DFT results

crystal  symmetry  theory  mean distance from In to its 6 nearest neighbours [Å]
Fe3In4  C2/m  PBEsol  2.767